DFT results

R3m-phase InGaZnO$_{4}$ doped on the Ga site at Zr/(Zr + Ga) = 11.1 at.% (1.4×10²¹ Zr atoms/cm³) (crystal with separate Ga and Zn layers, neutral dopants in a periodic supercell, undoped r2SCAN lattice parameters, without SOC) was studied in LAK on r2SCAN geometries (remark: not checked against measurements), where its dopant scattering potential for electrons (rms matrix element times cell volume, between states 0.73 Å⁻¹ apart and 1.51 eV from the band edge) equals 48 eV Å³.
InGaZnO4 (R3m) with Lu on 6.25% of the Zn sites (7.7×10²⁰ cm⁻³) (crystal with Ga and Zn in separate layers, periodic array of neutral dopants, at the undoped r2SCAN lattice, no spin-orbit coupling) was studied in TASK on r2SCAN geometries (remark: not checked against measurements), where its dopant scattering potential for electrons (rms matrix element times cell volume, between states 0.60 Å⁻¹ apart and 1.09 eV from the band edge) equals 11 eV Å³.
Within LAK on r2SCAN geometries, Zr-doped InGaZnO$_{4}$ (R3m, 6.25% of Ga sites, 7.7×10²⁰ cm⁻³) (crystal with separate Ga and Zn layers, neutral dopants in a periodic supercell, undoped r2SCAN lattice parameters, without SOC) (remark: not checked against measurements) is found to have a dopant scattering potential for electrons (rms matrix element times cell volume, between states 0.60 Å⁻¹ apart and 1.09 eV from the band edge) of 36 eV Å³.
Within DFT-r2SCAN, R3m-phase InGaZnO$_{4}$ doped on the Ga site at Si/(Si + Ga) = 11.1 at.% (1.4×10²¹ Si atoms/cm³) (crystal with separate Ga and Zn layers, neutral dopants in a periodic supercell, undoped r2SCAN lattice parameters, without SOC) (remark: not checked against measurements) is found to have a dopant scattering potential for electrons (rms matrix element times cell volume, between states 0.73 Å⁻¹ apart and 1.51 eV from the band edge) of 18 eV Å³.